Mo₃Se₈W (space group P-6m2, No. 187), 3d5/2 core orbital of selenium / HSE06 / E_B measured from E_VBM 53.38 eV